Q: What does SevenNet-l3i5 (machine-learned potential) give for a La-for-Ba substitution (La(Ba)) in Ba2NbIrO6 (Fm-3m) (on 1 of 6 sublattice sites)?
A: The substitution energy E$_{sub}$ is -0.8 eV.

Q: What does SevenNet-0 (machine-learned potential) give for Cl at the O position (site 1 of 2) in TaTi$_2$O$_6$ (tantalum titanium oxide) (#136) (1-in-24 replacement)?
A: The substitution energy E$_{sub}$ is 3.5 eV.

Task: estimate the PBEsol result for W at the Ti position in Ti$_4$TaN$_4$ (titanium tantalum nitride) (#87) (1-in-16 replacement).
Answer: substitution energy E$_{sub}$ 2.7 eV

Task: estimate the HSE06 result for Si substituting for P in GaAlPAs (P3m1) (1 in 9) (remark: doubtful: it includes the strain energy of another functional's geometry).
Answer: substitution energy E$_{sub}$ 2.7 eV

Q: What does rMS-RPBEl give for Ir at the Pt position in intermetallic Fe$_2$Pt (#227) (1-in-8 replacement) (remark: doubtful: it includes the strain energy of another functional's geometry)?
A: The substitution energy E$_{sub}$ is 0.7 eV.

Task: estimate the MS2 result for As at the P position (6-fold site) in MgFe$_6$P$_4$ (magnesium iron phosphide) (#187) (1-in-12 replacement) (remark: doubtful: it includes the strain energy of another functional's geometry).
Answer: substitution energy E$_{sub}$ 0.8 eV

Q: What does MS-B86bl give for Co substituting for Ni (14-fold site) in Ni2Ge (P63/mmc) (1 in 24) (remark: doubtful: it includes the strain energy of another functional's geometry)?
A: The substitution energy E$_{sub}$ is 0.4 eV.

Task: estimate the r2SCAN+SOC result for Zn at the Al position in intermetallic Hf$_3$RhCu$_2$Al$_3$ (#157) (1-in-9 replacement) (remark: doubtful: it includes the strain energy of another functional's geometry).
Answer: substitution energy E$_{sub}$ 0.8 eV

Task: estimate the LDA result for Ca at the Ba position in BaLa$_2$ZnO$_5$ (barium lanthanum zinc oxide) (#140) (1-in-4 replacement) (remark: doubtful: it includes the strain energy of another functional's geometry).
Answer: substitution energy E$_{sub}$ 0.8 eV

Q: What does r2SCAN give for Ga at the Zn position (site 2 of 2) in CdZn$_2$Te$_3$ (cadmium zinc telluride) (#20) (1-in-8 replacement)?
A: The substitution energy E$_{sub}$ is 1.2 eV.

Q: What does r2SCAN give for S at the P position (site 4 of 4) in Zr$_7$P$_4$ (zirconium phosphide) (#2) (1-in-16 replacement)?
A: The substitution energy E$_{sub}$ is 0.0 eV.

Task: estimate the r2SCAN result for Te at the Br position in Ba$_2$HgO$_2$Br$_2$ (#12) (1-in-8 replacement).
Answer: substitution energy E$_{sub}$ 2.9 eV

Q: What does HSE06 give for In at the vanadium position in A15 V$_3$Ge (1-in-24 replacement)?
A: The substitution energy E$_{sub}$ is 1.3 eV.

Task: estimate the SevenNet-0 (machine-learned potential) result for Hf substituting for Zr (14-fold site) in Zr3AlN (Cmcm) (1 in 18).
Answer: substitution energy E$_{sub}$ 0.0 eV

Task: estimate the r2SCAN result for K at the Sr position in SrPtAs (strontium platinum arsenide) (#109) (1-in-10 replacement).
Answer: substitution energy E$_{sub}$ 2.1 eV

Q: What does HSE06 give for Ag at the Au position in HfAuN (hafnium gold nitride) (#166) (1-in-8 replacement)?
A: The substitution energy E$_{sub}$ is 0.5 eV.

Q: What does PBEsol give for Sc at the Nb position in intermetallic NbMo$_7$ (#166) (1-in-4 replacement)?
A: The substitution energy E$_{sub}$ is 0.3 eV.

Task: estimate the SevenNet-l3i5 (machine-learned potential) result for Ti at the Bi position (site 2 of 2) in Sr$_2$Bi$_2$O$_5$ (strontium bismuth oxide) (#62) (1-in-8 replacement).
Answer: substitution energy E$_{sub}$ -4.2 eV

Q: What does HSE06 give for Pb substituting for Ta in Ta2NbN3 (P63/mmc) (1 in 16)?
A: The substitution energy E$_{sub}$ is 6.9 eV.

Task: estimate the r2SCAN+D3(BJ) result for B at the Ga position (site 1 of 3) in In$_3$Ga$_3$As$_2$Sb$_4$ (#25) (1-in-6 replacement).
Answer: substitution energy E$_{sub}$ 1.8 eV

Task: estimate the r2SCAN result for Ag at the Pd position in intermetallic ScPdAuCu (#119) (1-in-8 replacement).
Answer: substitution energy E$_{sub}$ 1.2 eV

Q: What does AM05 give for Ca at the Sr position in tetragonal SrCuO$_2$ (1-in-8 replacement) (remark: doubtful: it includes the strain energy of another functional's geometry)?
A: The substitution energy E$_{sub}$ is -0.1 eV.

Q: What does r2SCAN give for Cl substituting for S in Pb4SnSSe4 (R3m) (1 in 4)?
A: The substitution energy E$_{sub}$ is -0.2 eV.

Q: What does PBEsol give for Al at the Zn position (site 1 of 3) in Cd$_3$Zn$_3$S$_5$Se (#1) (1-in-6 replacement)?
A: The substitution energy E$_{sub}$ is 0.6 eV.